Calculated properties

| Compound | Case | Method | Remark | Result |
|---|---|---|---|---|
| the reaction CH* + O* → OH* + C* on Mo(111) | - | rev-vdW-DF2 | not checked against measurements | Δ_rE for separately adsorbed species 0.65 eV |
| clean Ru(0001) | reaction [C2H3O2]* + HfCpCl3 → Cl* + [C2H3O2]Hf(C5H5)Cl2* (HfCpCl3 = trichloro(cyclopentadienyl)hafnium) at a full inhibitor layer of acetic acid (bound by AcOH → C2H3O2* + ½ H2; 7.6 per nm²), A = 1.57 nm² per cell | r²SCAN+rVV10 | not checked against measurements; a product has no bond to the surface, and might desorb | ΔE_rxn (separated reactants → adsorbed products) -0.81 eV |